First-principles data

ωB97X-D3(BJ) gives gaseous Co(CO)2(NO)(PMe3)⁺ (doublet, cation of: dicarbonyl(nitrosyl)(trimethylphosphine)cobalt) a Hirshfeld charge of the cobalt atom of 0.10 e, a Hirshfeld fragment charge of each CO ligand of 0.15 e, a Hirshfeld charge on the nitrosyl ligand of 0.12 e, a Hirshfeld fragment charge of PMe3 of 0.48 e, a Hirshfeld spin population on the Co atom of 1.53 and a ρ_spin per CO ligand (Hirshfeld) of 0.04.